DFT results

Q: What does PBEsol ΔSCF on r2SCAN+rVV10 geometries give for an F atom (bonded to H, and to W of the surface) of intact adsorbed HF on W(110) (clean surface) (adsorption density 0.88 nm⁻²) (remark: not checked against measurements; at best metastable, as a reacted form is lower)?
A: The ΔBE(F 1s) vs. F bonded to H in HF(g) (adsorbate-free surface work function Φ added) is -3.21 eV.

Q: What does r2SCAN ΔSCF on r2SCAN+rVV10 geometries give for an F atom (bonded to Xe, and to Hf of the surface) of intact adsorbed XeF2 on hydroxyl-covered monoclinic HfO2(001) with a bridging OH density of 7.6 × 10¹⁴ cm⁻² (adsorption density 0.95 nm⁻²) (remark: not checked against measurements; at best metastable, as a reacted form is lower; less sure, as electrons probably drifted into a level that the hole pulls down)?
A: The chemical shift ΔEb of the fluorine 1s binding energy relative to fluorine bonded to xenon in XeF2 vapour is -0.69 eV and the F 1s core-level shift minus its initial-state part, relative to F bonded to Xe in gas-phase XeF2 is -1.65 eV.

Task: estimate the r2SCAN ΔSCF on r2SCAN+rVV10 geometries result for an F atom (bonded to W; one of 6 alike) of intact adsorbed WF6 on a-Si3N4 carrying 4.3 F and 4.3 NH per square nanometre (adsorption density 0.86 nm⁻²) (remark: not checked against measurements; one small patch, and a learned potential made the glass; the surface is metastable, as it has a lower form; at best metastable, as a reacted form is lower; less sure, as electrons probably drifted into a level that the hole pulls down).
Answer: chemical shift ΔEb of the fluorine 1s binding energy relative to fluorine bonded to tungsten in WF6 vapour -2.97 eV and F 1s core-level shift minus its initial-state part, relative to F bonded to W in gas-phase WF6 -1.23 eV

Q: What does PBEsol ΔSCF on r2SCAN+rVV10 geometries give for an F atom (bonded to Ta, and to Ru of the surface) of intact adsorbed TaF5 on (0001) face of ruthenium with 25% of its hcp hollows filled by oxygen in a 2×2 superstructure (adsorption density 0.99 nm⁻²) (remark: not checked against measurements)?
A: The ΔEB(F 1s) + Φ(adsorbate-free surface), relative to the average over 5 F bonded to Ta in gaseous TaF5 is -3.26 eV.

Q: What does HSE06 ΔSCF on r2SCAN+rVV10 geometries give for an F atom (bonded to Si, and to Ga of the surface; F-Si 1.92 Å, F-surface Ga 1.92 Å) of intact adsorbed SiF4 on bare GaN(10-10) (coverage 1.01 per nm²) (remark: not checked against measurements; partly dissociated, with a bond stretched by over 18%)?
A: The chemical shift ΔEb of the fluorine 1s binding energy relative to fluorine bonded to silicon in SiF4 vapour is -4.05 eV.

Task: estimate the RPBE ΔSCF on r2SCAN+rVV10 geometries result for an F atom (bonded to Si; one of 2 alike) of intact adsorbed SiF2 on clean NiSi(010) slab (Miller indices referred to the Pnma cell with b shortest) (adsorption density 0.89 nm⁻²) (remark: not checked against measurements; the thin slab distorts; the surface is metastable, as it has a lower form; at best metastable, as a reacted form is lower).
Answer: ΔBE(F 1s) vs. F bonded to Si in SiF2(g) (adsorbate-free surface work function Φ added) -2.95 eV

Task: estimate the HSE06 ΔSCF on r2SCAN+rVV10 geometries result for an F atom (bonded to 3 Zn of the surface) of the adsorbed product of the step WF5* → WF4* + F* (earlier: WF6 dissociates at its bond to F) on bare wurtzite ZnO(10-10) (coverage 0.75 per nm²) (remark: not checked against measurements; the product may have lower forms).
Answer: chemical shift ΔEb of the fluorine 1s binding energy relative to fluorine bonded to tungsten in WF6 vapour -3.33 eV

Task: estimate the RPBE ΔSCF on r2SCAN+rVV10 geometries result for an F atom (in F5Mo; bonded to Mo, and to Cu of the surface; F-Mo 2.04 Å, F-surface Cu 2.09 Å; one of 2 alike) of the adsorbed product of the step MoF6 → MoF5* + F* on bare Cu(111) (coverage 1.14 per nm²) (remark: not checked against measurements; may be in another magnetic state; the product may have lower forms).
Answer: ΔBE(F 1s) vs. F bonded to Mo in MoF6(g) (adsorbate-free surface work function Φ added) -5.28 eV